According to LDA, NbO₄V (Pmn2₁) has a unit-cell edge length a of 2.914 Å, a b of 9.303 Å, a lattice parameter c of 4.633 Å, a mass per unit volume of 5.496 g/cm3, an average nearest-neighbor distance of 1.922 Å and a mean nearest-neighbour (NN) distance of niobium for a coordination number of 6 of 1.998 Å.